formula & space group & system & functional & result & observed \\
\hline
rock-salt AlP & Fm-3m & - & DFT-r2SCAN & longitudinal speed of sound in a polycrystal 7.825 km/s; transverse speed of sound in a polycrystal 4.276 km/s; elastic Debye temperature 562.6 K & AlP (F-43m): Debye temperature 687 K (300 K) \\
La-123 (LaBCO) & - & uniaxial [001] strain of +1% & DFT-PBEsol & volume 13.6 Å³ per atom & - \\
ordered Mg$_{0.75}$Zn$_{0.25}$O & P4/mmm & - & RPBE & volume 10.1 Å³ per atom & - \\
GeSb$_{2}$Se$_{2}$Te$_{2}$ & R3m & - & DFT (LDA) & volume 27.1 Å³ per atom & - \\
AlInO$_{6}$Sn$_{2}$ & R3 & +0.5% (0001) biaxial strain & DFT-PBEsol & mean electron mass 1.29 electron masses & - \\
GeO$_{6}$Sr$_{2}$Ti & Fm$\bar{3}$m & at the lattice parameters of Sr$_{2}$HfGeO$_{6}$ & DFT (LDA) & computed band gap 2.04 eV & - \\
ordered Ge$_{0.5}$Si$_{2.5}$N$_{4}$ & Pm & - & DFT-PBEsol & lattice constant a 7.700 Å; lattice constant b 2.948 Å; lattice constant c 7.729 Å; density 3.545 g/cm³; mean distance to the nearest neighbour 1.747 Å; β of the conventional cell 119.8 ° & - \\
HfO$_{6}$SiSn & P2 & +2% (001) biaxial strain & MACE-MPA-0 (machine-learned potential) & energy relative to the unstrained cell 4.641 meV/atom; mean in-plane stress, positive in tension 1.865 GPa & - \\